DFT results

Calculations on cubic SrLaAlGeO₆ (No. 216) with r²SCAN yield a formation energy of -3.04 eV/atom.
With r2SCAN+rVV10, we obtain for ScIr2Ga (Fm-3m) a formation energy of -0.87 eV/atom.